When an F atom (in C5HF6O2; bonded to C; one of 6 alike) of reacted hexafluoroacetylacetone (enol) (split into C5HF6O2 (on Hf) and H (on O)) on hydroxylated monoclinic HfO2(-111), with 2.3 terminal OH, 2.3 bridging OH and 2.3 H2O per nm² (coverage 0.76 per nm²) is calculated with r²SCAN ΔSCF on r²SCAN+rVV10 geometries (remark: its lab check passed, but had no case like this; other products may be lower), the F 1s binding energy (referenced to the vacuum level of the adsorbate-free surface, calibrated to one measured line) is 693.33 eV.
We ran PBEsol ΔSCF on r²SCAN+rVV10 geometries on an F atom (in C4F3; bonded to C; F-C 1.30 Å) of reacted hexafluorobutadiene (split into 3 × F (on Al) and C4F3 (on Al and N)) on bare AlN(10-10) (coverage 1.08 per nm²) (remark: its lab check passed, but had no case like this; other products may be lower) and found that its F 1s binding energy (referenced to the vacuum level of the adsorbate-free surface, calibrated to one measured line) is 691.98 eV.